scalar-relativistic r²SCAN gives the isolated neutral Na–Pt diatomic system (lowest electronic state found, positive if the Pt end is positive) a dipole moment (0.25 Å apart) of 0.13 D, a dipole moment (0.3 Å apart) of -1.17 D, a dipole moment (0.35 Å apart) of -1.19 D, a dipole moment (0.4 Å apart) of 2.34 D, a dipole moment (0.45 Å apart) of 2.50 D and a dipole moment (0.5 Å apart) of 3.17 D.
rev-vdW-DF2 gives gaseous In(C9H11F6N2O)(Me)2 (C9H11F6N2O has SMILES CN(C)CCN=C(C=C([O-])C(F)(F)F)C(F)(F)F) (from the crystal with space group P21/c, 4 formula units per primitive cell, an ordered model of a disordered crystal) a dipole moment of 7.71 D, a lowest harmonic wavenumber of 18 cm-1, a mean In-O bond length of 2.292 Å, a mean In-N bond length of 2.438 Å and a mean In-C bond length of 2.164 Å.